Calculated properties

Q: What does BEEF-vdW give for a (110)-oriented slab of MgAg2Cu (about 11 Å thick, with Au for the outermost Ag)?
A: The vacuum work function is 4.5 eV.

Task: estimate the r²SCAN result for the (101) surface of ZrTa2Fe3 (P4/mmm) (11.6 Å film).
Answer: vacuum work function 3.9 eV

Task: estimate the GGA-PBEsol result for a (110)-oriented slab of Sc2ZnGa (about 9 Å thick, with Al for the outermost Ga).
Answer: vacuum work function 3.9 eV

Q: What does DFT-LDA give for a (10-10) film of AuGa (about 10 Å thick, with Si for the outermost Ga)?
A: The vacuum work function is 4.9 eV.

Q: What does r²SCAN+SOC give for the (100) facet of Pd4CuSn (#12) (9.0 Å film)?
A: The vacuum work function is 4.8 eV.

Q: What does HSE give for Ti substituting for V (13-fold site) in a sheet of V3S2 (6.67% Ti) (remark: doubtful)?
A: The vacuum work function is 4.2 eV.

Task: estimate the HISS result for the (10-10) facet of SrNi3Ge2 (#194) (6.9 Å film).
Answer: vacuum work function 4.2 eV

Task: estimate the GGA-PBEsol result for the (110) facet of Cr4SnS8 (#216) (10.6 Å film).
Answer: vacuum work function 5.0 eV

Task: estimate the r²SCAN+D3(BJ)-ATM result for the (110) facet of CsCl-type ScZn (9.3 Å film).
Answer: vacuum work function 3.9 eV

Q: What does GGA-PBEsol give for the (010) surface of YIrSi (Pnma) (8.4 Å film)?
A: The vacuum work function is 3.8 eV.

Task: estimate the HISS result for the (001) surface of AuSn2 (C2/c) (8.6 Å film).
Answer: vacuum work function 4.6 eV

Task: estimate the HSE result for the (100) facet of YScGa (#129) (10.6 Å film).
Answer: vacuum work function 2.9 eV

Task: estimate the r²SCAN result for the (10-11) facet of MgCu2Zn4 (#166) (10.8 Å film) (remark: doubtful: the cells may differ in a second way, such as a distortion that only some of them made, so their differences needn't come from the stated change).
Answer: vacuum work function 4.2 eV

Task: estimate the DFT-LDA result for the (010) facet of Sn6SSe5 (#12) (18.9 Å film).
Answer: vacuum work function 4.5 eV

Task: estimate the r²SCAN result for the (11-20) surface of Sc2TeS (R3m) (3.8 Å film).
Answer: vacuum work function 3.7 eV

Task: estimate the HSE result for the (100) facet of ScRuNiSi2 (#119) (9.6 Å film).
Answer: vacuum work function 4.6 eV

Task: estimate the HSE result for the (010) facet of Ba3Zn4Ge2 (#12) (8.8 Å film).
Answer: vacuum work function 2.5 eV

Task: estimate the DFT-LDA result for the (110) facet of Zr8C3N2 (#12) (16.7 Å film).
Answer: vacuum work function 2.6 eV

Q: What does HSE give for a (10-10)-oriented slab of RuB (about 12 Å thick, with C for the outermost B)?
A: The vacuum work function is 5.1 eV.

Task: estimate the HSE result for the (010) facet of Sc3Mn2PdGe3 (#38) (5.6 Å film) (remark: not the ground state; doubtful).
Answer: vacuum work function 3.6 eV

Q: What does GAM give for the (311) surface of Cu3Ge (Pm-3m) (5.5 Å film)?
A: The vacuum work function is 4.2 eV.
As measured, Cu3Ge (ε1 (orthorhombic), Pmmn) has a work function of 4.47 eV (film, epitaxial on c-plane sapphire, twinned, average over surface, KPFM).

Task: estimate the DFT-LDA result for the (100) facet of BaPdCuSb2 (#129) (7.0 Å film).
Answer: vacuum work function 4.2 eV

Task: estimate the HSE result for the (11-20) surface of Ti2VC (P63/mmc) (7.3 Å film).
Answer: vacuum work function 3.3 eV

Task: estimate the vdW-DF3-opt1 result for the (101) facet of HfV2Ga4 (#139) (8.0 Å film).
Answer: vacuum work function 4.8 eV

Q: What does r²SCAN give for the (110) facet of Ta2WMn (#225) (8.8 Å film) (remark: doubtful)?
A: The vacuum work function is 4.8 eV.

Q: What does MS-B86bl give for the (100) facet of Ti3Ga (#59) (4.6 Å film)?
A: The vacuum work function is 4.3 eV.

Q: What does optB88-vdW give for the (110) facet of MgTi2Nb (#123) (9.3 Å film)?
A: The vacuum work function is 4.4 eV.

Q: What does r²SCAN give for the (11-20) surface of UCu2P2 (P-3m1) (3.8 Å film)?
A: The vacuum work function is 3.9 eV.

Task: estimate the TASK result for the (110) surface of MgNbRuAl (F-43m) (17.7 Å film).
Answer: vacuum work function 3.9 eV

Task: estimate the MVS result for a (001)-oriented slab of Sc2GaSn3 (about 8 Å thick (on the ordered crystal's own axes), with Zn for the outermost Sn).
Answer: vacuum work function 3.3 eV

Q: What does HSE12s give for the (001) facet of Pd6Au5Ag (#10) (20.6 Å film)?
A: The vacuum work function is 5.3 eV.

Q: What does DFT-LDA give for Nb_Hf (site 2 of 3) in a sheet of Hf3TiS4Se4 (1 in 9)?
A: The vacuum work function is 5.6 eV.